First-principles data

Formula & Space group & Theory & Electron-phonon coupling λ \\
\hline
TiAlB$_4$ & P6/mmm & linear response in r²SCAN & 0.36 \\